First-principles data

rhombohedral LiSmSe2 (lithium samarium selenide) [R-3m], carriers: both; PBEsol, with HSE06's band energies; magnitude of the thermoelectric power α for hole doping of 10¹⁸ cm⁻³ within that model: 470 uV/K; percentage of hole resistivity due to acoustic phonon scattering (rounded to the nearest 5%): 5 %; density of states effective mass m*d of holes from HSE06 bands: 1.23 m_e; μ_amb: 38 cm²/(V s)
cubic NaZnP (sodium zinc phosphide) [F-43m], carriers: holes; PBEsol, with HSE06's band energies; magnitude of the thermoelectric power α for hole doping of 10¹⁸ cm⁻³ within that model: 550 uV/K; density of states effective mass m*d of holes from HSE06 bands: 1.41 m_e